Calculated properties

DFT (r2SCAN) gives N at the (112̄3)[11̄00] symmetric tilt grain boundary of hcp Ru (lowest-energy site, one solute atom per 0.83 nm²) a solute-to-nearest-Ru distance for the N solute of 1.98 Å, a Bader charge of the N solute of -1.05 e and a Voronoi cell volume of the N solute of 9.7 Å³.